Mg₂ZrGeO₆ (Pmm2) / MACE-MPA-0+D3(BJ) (machine-learned potential) / formation energy: -2.5 eV/atom
TiPtTe₄ (P2/m) / rev-vdW-DF2 / formation energy: -0.4 eV/atom
BaPbHf₂O₆ (P4/mmm) / DFT (PBEsol) / formation energy: -3.1 eV/atom
BaCaZr₂O₆ (P4/mmm) / RPBE (remark: doubtful: it includes the strain energy of another functional's geometry) / formation energy: -3.0 eV/atom
ordered NiSn₀.₇₅Si₀.₂₅ (Pm) / MACE-MPA-0 (machine-learned potential) / formation energy: -0.2 eV/atom
TlIn2P3 (I-4m2) / PET-OMat-S (machine-learned potential) / formation energy: -0.1 eV/atom
zinc-blende InP (F-43m) / PET-OMat-S (machine-learned potential) / formation energy: -0.2 eV/atom; vs lab value: formation enthalpy -88.7 kJ/mol (298 K)
SiGeC₄P₈ (P4̄3m) / DFT (PBE) / formation energy: 1.3 eV/atom
LaNiZn₂ (Cmmm) / DFT (PBE) (remark: doubtful: it includes the strain energy of another functional's geometry) / formation energy: -0.3 eV/atom
B₆PN₅ (P31m) / DFT (PBEsol) / formation energy: -0.9 eV/atom
TiSiC2 (P3m1) / DFT (PBE) / formation energy: -0.2 eV/atom
GeSi₂C₂ (R3m) / vdW-DF / formation energy: 0.7 eV/atom
KBiHf₂O₆ (Amm2), started as Cm / r2SCAN meta-GGA (remark: doubtful: it includes the strain energy of another functional's geometry) / formation energy: -3.0 eV/atom
Co₂Ni₃Si₁₀ (I4/mmm) / DFT (PBE) (remark: doubtful: it includes the strain energy of another functional's geometry) / formation energy: -0.4 eV/atom
PbSiGeC (R3m) / LAK (remark: doubtful: it includes the strain energy of another functional's geometry) / formation energy: 0.6 eV/atom
WSe₃ (P4/nmm) / r2SCAN meta-GGA (remark: doubtful: it includes the strain energy of another functional's geometry) / formation energy: 0.1 eV/atom